Calculated properties

Within r2SCAN+rVV10 shifted to the HSE06 gap, GaSbTe3 (P21/m) is found to have a calculated E_onset − Eg of 0.20 eV, an E_onset (direct absorption, α = 10/μm) of 0.92 eV, an absorption coefficient at 589 nm from direct transitions of 29 per μm and a theoretical maximum power conversion efficiency of a 0.5 μm thick solar cell from direct absorption of 14.0 %.

Within r2SCAN+rVV10 shifted to the HSE06 gap, NaTlO (Pmmn) is found to have a calculated E_onset − Eg of 0.92 eV, an E_onset (direct absorption, α = 10/μm) of 2.06 eV, an absorption coefficient at 589 nm from direct transitions of 12 per μm and a theoretical maximum power conversion efficiency of a 0.5 μm thick solar cell from direct absorption of 10.4 %.